Simulation summary

tetragonal Mg2ZrRh (1 0 0) (I4/mmm), 6.4 Å slab by HISS (remark: doubtful: it includes the strain energy of another functional's geometry) → surface energy γ 1.38 J m-2
orthorhombic NbRh (1 1 0) (Pmma), 3.7 Å slab by GGA-PBEsol → surface energy γ 2.63 J m-2
rhombohedral MgY4Zn2Al (10-10) (R-3m), 5.9 Å slab by r²SCAN → surface energy γ 1.22 J m-2
triclinic BaSr2CrF8 (1 1 0) (P-1), 10.6 Å slab by HISS (remark: doubtful: it includes the strain energy of another functional's geometry) → surface energy γ 0.32 J m-2